1. amorphous In-Ga oxide (In:Ga = 1:1), O atom (bonded to 3 In and 1 Ga; 2.71 Å from the defect) at an O vacancy holding one H (charge -1; as H on metal; the missing O was bonded to 3 In; nearest metals In at 1.7 Å, In at 1.9 Å, In at 2.4 Å, Ga at 3.4 Å and In at 3.4 Å): r²SCAN (remark: such values missed their lab check; a learned potential made the glass; metals trap two of the electrons, and in HSE06 such forms are almost never as stable as charge +1) nuclear quadrupole coupling constant C_Q of ¹⁷O -2.53 MHz, η (EFG) 0.66
2. 4H-carborundum, substitutional Cd impurity at the Si site, Si(h) site, total magnetization 1 μ_B (q = -1) and 0 μ_B (q = -2): HISS (remark: such values missed their lab check) vertical emission energy for recombination of a conduction band electron with the defect in charge state -1 1.61 eV, vertical photoionization energy for electron emission from charge state -2 2.38 eV, vertical transition energy for radiative hole capture, initial charge state -2 1.30 eV, vertical photoionization energy for hole emission from charge state -1 2.08 eV
3. aluminium nitride, antisite N on the Al sublattice, spin state with total moment 0 μB for defect charge 0 and 1 μB for defect charge -1, metastable form of the defect at charge -1: r²SCAN (remark: a lower electronic state was found; such values missed their lab check) photoluminescence linewidth at 0 K for recombination of a valence-band hole with the defect in charge state -1 0.42 eV
4. amorphous In-Ga-Zn oxide (In:Ga:Zn = 2:2:1), O atom (bonded to 1 In, 1 Ga and 2 Zn at 1.87 to 2.36 Å), defect-free, quenched sample 7: r²SCAN (remark: such values missed their lab check; a learned potential made the glass) nuclear quadrupole coupling constant C_Q of ¹⁷O 2.07 MHz, η (EFG) 0.65
5. interstitial La in amorphous Ru₅₀Ta₅₀, relaxed from the largest voids, site-averaged: r²SCAN (remark: not checked against measurements; a learned potential made the glass) solution energy referenced to bulk La 1.83 eV
6. isolated Si⁰–V⁰ atom pair, unrestricted formalism, lowest electronic state obtained: scalar-relativistic r2SCAN net number of unpaired electrons at 1.1 Å 3, net number of unpaired electrons at 1.2 Å 3, net number of unpaired electrons at 1.3 Å 3, net number of unpaired electrons at 1.4 Å 3, net number of unpaired electrons at 1.5 Å 3, net number of unpaired electrons at 1.6 Å 3
7. gas-phase reaction Ge(vinyl)Cl3 → GeHCl3 + C2H2: transition-state theory on CCSD(T)//PBE0-D3(BJ) (remark: not checked against measurements) log10 of the first-order rate coefficient at the high-pressure limit, in s⁻¹, at 200 °C -32.4, log10 of the first-order rate coefficient at the high-pressure limit, in s⁻¹, at 300 °C -24.4, log10 of the first-order rate coefficient at the high-pressure limit, in s⁻¹, at 400 °C -18.7
8. rutile-structured TiO₂ with Ti-site Hf substitution (1 in 8 f.u.), coherent (101) epitaxy on IrO₂, no misfit relaxation, film symmetry P1̄: r2SCAN+rVV10 (remark: not checked against measurements; for one orientation of the dopants) average Ti bond length 1.947 Å, min. Ti bond length 1.894 Å, Ti effective coordination number 5.9, largest Ti displacement magnitude u_max from ideal positions 0.10 Å, average Hf bond length 2.047 Å, min. Hf bond length 2.027 Å
9. interstitial Be in amorphous Si₃N₄, charge: 0, configurational average over supercells: DD-PBE0 on r2SCAN geometries (remark: not checked against measurements; a learned potential made the glass; the guest binds to a flaw of the glass in some cells; a lower path may be missing) barrier for 10 Å migration out of its deepest site 3.20 eV
10. perovskite SrTiO3 with 2 N for O and 1 O vacancy in 4 formula units, lowest arrangement found, stress-free, space group P1: DD-PBE0 on r2SCAN+rVV10 geometries (remark: not checked against measurements) calculated band gap 2.9 eV
11. w-ZnO:Mg with Mg at 41.7% of cation sites, zero pressure, one Zn₂₈Mg₂₀O₄₈ SQS: r²SCAN (remark: not checked against measurements) low-frequency dielectric constant for E ⊥ c, clamped cell 7.05, static dielectric constant along c at fixed strain 8.05
12. polar orthorhombic (Pca21) ZrO2 with Mg on 6.25% of the cation sites and compensating vacancies on 3.12% of the O sites, (001) film at +2% biaxial strain, one quasi-random Zr30Mg2O62 cell, single domain, axis 1 the long one and 3 along the polarization as counted from fluorite: r²SCAN (remark: not checked against measurements; the polar phase is strongly distorted) piezoelectric tensor component e33 -1.95 C/m², piezoelectric tensor component e31 -3.35 C/m², piezoelectric tensor component e32 -3.06 C/m², piezoelectric tensor component e15 -0.31 C/m², piezoelectric tensor component e24 0.72 C/m²
13. amorphous InGaZnO4, In atom (neighbours O at 2.10, 2.11, 2.13, 2.16 and 2.35 Å; nearest metal Ga at 3.27 Å; 2.56 Å from the defect) at an O vacancy (charge +2; the missing O was bonded to 3 In and 1 Ga; nearest metals In at 2.2 Å, Ga at 2.4 Å, In at 2.4 Å, In at 2.6 Å and Ga at 3.4 Å): r²SCAN (remark: such values missed their lab check, which had only other elements; a learned potential made the glass) ¹¹⁵In quadrupole coupling C_Q (eQV_zz/h) -139 MHz, η (EFG) 0.24
14. intermediate in the aqueous cleavage of the Si-O bond of Si(OSiH3)(CH3)2-OSiH3 (a cluster model of a low-k organosilicate) by acid hydrolysis with H3O⁺, 3 further explicit waters, etchant at 1 mol/L, associative path; at this point: adduct: B3LYP-D4/C-PCM Si-O bond distance (bond to the leaving group) 2.131 Å
15. gas-phase reaction CuI2 → CuI + I: PBE0-D3(BJ) (remark: spin-orbit coupling is treated only roughly) bond strength as the dissociation enthalpy at T = 298 K 178.5 kJ/mol, entropy of reaction, ΔS_rxn (T = 298 K, P = 1 bar) 120 J/(mol K)
16. methylated amorphous SiO2 (a model of SiOCH), with 2.8 Si-CH3 and 1.4 OH per nm², reaction OH* + PhPO3H2 → C6H6O3P* + H2O (PhPO3H2 = phenylphosphonic acid), 1.45 nm² cell, gas at 10 Pa: transition-state theory on r2SCAN+rVV10 (remark: this method missed its lab check on sticking probabilities; one patch of a glass that a learned potential made; the slab may have a lower form) Arrhenius activation energy Ea with the adsorbed state as initial state, T = 250 °C 1.86 eV, log10 of the prefactor of the reaction from the adsorbed state in s⁻¹ at 250 °C 13.2, log k (base 10, k in s⁻¹) for the surface reaction from the adsorbed state at 250 °C -4.8, log10 of the reaction probability at 250 °C -11.1
17. diamond-cubic Ge (Fd-3m), Mo on Ge's site, net spin 2 μB at charge 0 and 1 μB at charge -1: HSE (remark: the spin is unsure) configuration-coordinate difference ΔQ between the q = 0 and q = -1 equilibrium geometries 1.16 amu^½ Å, largest shift in atomic position between the relaxed 0 and -1 charge states 0.05 Å
18. polar orthorhombic (Pca21) HfO2 with Ti on 12.5% of the cation sites, stress-free, one quasi-random Hf28Ti4O64 cell: GGA-PBEsol (remark: not checked against measurements) tr(ε∞)/3 5.45
19. reaction [Pt(NH₃)₂(H₂O)₂]²⁺ + NH₃ ⇌ [Pt(NH₃)₃(H₂O)]²⁺ + H₂O in aqueous solution: ωB97M-V/C-PCM//B3LYP-D4 with no outer waters (remark: the same calculation in ωB97M-V/SMD missed its lab check) binding constant expressed as log10 K at 25 °C 13.9
20. H interstitial in amorphous Ga-Zn-O (Ga:Zn = 1:2), site mean, EF set to the CBM, μ = ½E(H₂): r²SCAN (remark: a learned potential made the glass; not checked against measurements; some of its traps are shallow in r2SCAN, and may ionise in a larger cell) E_f (q = -1) 0.57 eV
21. non-crystalline In-Ga oxide of metal composition In:Ga = 3:1, O atom (neighbours Ga at 1.78 Å (which has 4 O), In at 2.06 Å (6 O), In at 2.08 Å (5 O)), quenched structure 4, no defects, broadening of 1 eV, energy axis shifted so the ZnO peak matches experiment: LAK with a full core hole on r2SCAN geometries (remark: such values missed their lab check; a learned potential made the glass) photon energy at which the O K-edge absorption cross section first reaches 0.25 Mb 532.11 eV, centroid energy of the O K-edge absorption spectrum between 528 and 548 eV 538.82 eV, O K-edge XAS peak position (1st of 3 peaks) 533.8 eV, E_peak (O K-edge XAS, 2nd of 3 peaks) 539.8 eV, energy of the 3rd of 3 absorption maxima at the oxygen K edge 544.0 eV
22. amorphous 1:4:1 indium-gallium-zinc oxide, Ga atom (neighbours O at 1.88, 1.95, 1.96 and 2.21 Å; H at 1.53 Å; nearest metal Ga at 3.05 Å; 1.53 Å from the defect) at an O vacancy holding two H (charge 0; as two H on metals; the missing O was bonded to 1 In and 2 Ga; nearest metals Ga at 2.1 Å, Ga at 2.4 Å, In at 2.5 Å, Ga at 2.9 Å and Ga at 3.3 Å): HSE06 on r2SCAN geometries (remark: such values missed their lab check; a learned potential made the glass) ⁷¹Ga quadrupole coupling constant (C_Q) -29.3 MHz, η (EFG) 0.60
23. Ru(CO)₅–purge–Si₃H₈–purge sequence for thermal atomic layer deposition of RuSi on RuSi(110) (CsCl prototype, Ru/Si surface termination), doses: 10 Pa for 2 s then 100 Pa for 10 s, with 5 s purges: a mean-field microkinetic model on RPBE//rev-vdW-DF2 (worse than guessing on published processes) (remark: this model missed its lab check; growth from the precursor alone may be false; the model has no sink for the precursor's carbon, so any that stays limits growth; unlimited, CVD-like growth from an endless supply of gas, off the film's composition, with solid SiC favoured) net per-cycle Ru growth at 100 °C 3.8 atoms/nm², net per-cycle Si growth at 100 °C 5.7 atoms/nm²
24. polar orthorhombic (Pca21) ZrO₂ with Mg on 3.12% of the cation sites and compensating vacancies on 1.56% of the O sites, (001) film, +1% biaxial strain, Zr₃₁MgO₆₃ SQS cell, homogeneous polarization switching via the tetragonal phase: r²SCAN (remark: not checked against measurements) E_reversed − E_initial (dopants fixed in place) 7.7 meV per formula unit, c-axis spontaneous polarization, half the polarization change on switching 43.6 μC/cm2